First-principles data

DFT-HSE06 run on V_O + 2F defect close to the HfO2/GaN(0001) interface, amorphous HfO2 on GaN(0001) (Ga face), interface no. 1, 0.8 Å from the interface into the HfO2 (remark: one site in one model; includes a wider rearrangement of the stack; not checked against measurements) finished: binding energy (positive if bound) relative to 2 separate atoms of interstitial F 4.2 Å into the amorphous HfO2 (Fermi level at the CBM of GaN) = 0.69 eV